{"formula": "Sr6RhAu2N", "sg": "P21/c", "xc": "r2SCAN meta-GGA", "mean Sr Bader volume [Å^3]": 22.6, "mean Rh Bader volume [Å^3]": 45.8, "mean Au Bader volume [Å^3]": 47.9, "mean N Bader volume [Å^3]": 23.3}
{"formula": "Ti2IrPd", "sg": "Fm-3m", "xc": "r2SCAN meta-GGA", "mean Ti Bader volume [Å^3]": 9.5, "mean Ir Bader volume [Å^3]": 23.6, "mean Pd Bader volume [Å^3]": 18.4}
{"formula": "NaAg4F5", "sg": "I4/m", "xc": "r2SCAN meta-GGA", "mean Na Bader volume [Å^3]": 7.6, "mean Ag Bader volume [Å^3]": 16.8, "mean F Bader volume [Å^3]": 12.5}
{"formula": "CaLa6Mg5", "sg": "Cmmm", "xc": "r2SCAN meta-GGA", "mean Ca Bader volume [Å^3]": 19.6, "mean La Bader volume [Å^3]": 34.6, "mean Mg Bader volume [Å^3]": 33.0}
{"formula": "Cs2KThAt6", "sg": "P4/mmm", "xc": "r2SCAN+rVV10", "mean Cs Bader volume [Å^3]": 49.9, "mean K Bader volume [Å^3]": 20.1, "mean Th Bader volume [Å^3]": 26.9, "mean At Bader volume [Å^3]": 65.1}
{"formula": "Au2In3Sn", "sg": "R3m", "xc": "r2SCAN meta-GGA", "mean Au Bader volume [Å^3]": 26.3, "mean In Bader volume [Å^3]": 22.4, "mean Sn Bader volume [Å^3]": 24.9}
{"formula": "CsMo2O2(PO4)(P2O7)", "sg": "P2/c", "xc": "r2SCAN+U", "mean Cs Bader volume [Å^3]": 39.9, "mean Mo Bader volume [Å^3]": 9.8, "mean P Bader volume [Å^3]": 2.8, "mean O Bader volume [Å^3]": 16.4}
{"formula": "V6ZnGa2", "sg": "P-1", "xc": "r2SCAN meta-GGA", "mean V Bader volume [Å^3]": 12.7, "mean Zn Bader volume [Å^3]": 15.8, "mean Ga Bader volume [Å^3]": 16.6}
{"formula": "Na3Y2PuSe6", "sg": "C2/m", "xc": "r2SCAN+rVV10", "mean Na Bader volume [Å^3]": 9.5, "mean Y Bader volume [Å^3]": 15.2, "mean Pu Bader volume [Å^3]": 21.3, "mean Se Bader volume [Å^3]": 37.8}
{"formula": "Sc5Zr4", "sg": "I4/mmm", "xc": "r2SCAN meta-GGA", "mean Sc Bader volume [Å^3]": 16.2, "mean Zr Bader volume [Å^3]": 33.7}
{"formula": "magnesium wolframate", "sg": "C2/c", "xc": "r2SCAN meta-GGA", "mean Mg Bader volume [Å^3]": 5.3, "mean W Bader volume [Å^3]": 8.9, "mean O Bader volume [Å^3]": 13.5}
{"formula": "BaLa2Sc2O7", "sg": "P4_2/mnm", "xc": "r2SCAN meta-GGA", "mean Ba Bader volume [Å^3]": 22.7, "mean La Bader volume [Å^3]": 18.7, "mean Sc Bader volume [Å^3]": 8.2, "mean O Bader volume [Å^3]": 14.1}
{"formula": "Sc3Ni4", "sg": "R-3", "xc": "r2SCAN meta-GGA", "mean Sc Bader volume [Å^3]": 10.5, "mean Ni Bader volume [Å^3]": 18.1}
{"formula": "Mg2Pd3Ga2", "sg": "C2/m", "xc": "r2SCAN meta-GGA", "mean Mg Bader volume [Å^3]": 5.7, "mean Pd Bader volume [Å^3]": 23.3, "mean Ga Bader volume [Å^3]": 16.7}
{"formula": "NbNiGa", "sg": "P6_3/mmc", "xc": "r2SCAN meta-GGA", "mean Nb Bader volume [Å^3]": 14.2, "mean Ni Bader volume [Å^3]": 13.8, "mean Ga Bader volume [Å^3]": 14.5}
{"formula": "CeCr4S8", "sg": "R-3m", "xc": "r2SCAN meta-GGA", "mean Ce Bader volume [Å^3]": 18.9, "mean Cr Bader volume [Å^3]": 9.5, "mean S Bader volume [Å^3]": 25.7}